First-principles data

Within DFT (r2SCAN), SrNbIr (P4/nmm) is found to have a lattice constant a of 4.560 Å, a lattice constant c of 7.347 Å, a density of 8.102 g/cm³, a mean distance to the nearest neighbour of 2.869 Å and a shortest distance between two atoms of 2.573 Å.
Within DFT (r2SCAN), Ge_V in scheelite-type YVO4 (1 in 4) is found to have a lattice constant a of 5.035 Å, a lattice constant c of 11.19 Å, a mean distance from the doped site to its 4 nearest neighbours of 1.766 Å and a change in volume per atom of 0.164 %.